DFT results

tetragonal W2IrPt (I4/mmm, tetragonal) by MACE-MPA-0 (machine-learned potential) => B0 344 GPa
stannite CuMn2InSe4, biaxially strained by -2.25% in the (001) plane, cell otherwise fixed by AM05 => net magnetization 0.00 μ_B/atom
trigonal Ti5NbC3 (P31m, trigonal) by DFT-LDA => D(E) averaged from about 0.2 eV below to about 0.2 eV above EF 0.899 states/eV per atom
tetragonal BeZnSnSiP4 (I-4, tetragonal) by DFT-LDA (remark: doubtful: it includes the strain energy of another functional's geometry) => E_form -0.26 eV atom⁻¹
MgHgZnSe3 (P3m1) by SCAN => V/N 25.9 Å3/atom
rhombohedral ordered In0.25Ga0.5Al0.25 (R-3m, rhombohedral) by hybrid DFT (HSE06) => calculated E_gap 0.00 eV
rhombohedral Hf3Si4C7 (R3m, rhombohedral) by hybrid DFT (HSE06) (remark: without LO-TO splitting) => maximum zone-center phonon frequency (no LO-TO splitting) 884 cm⁻¹
orthorhombic PtTe5 (Cmmm, orthorhombic) by r2SCAN+rVV10 => D(E) averaged from about 0.2 eV below to about 0.2 eV above EF 0.279 states/eV per atom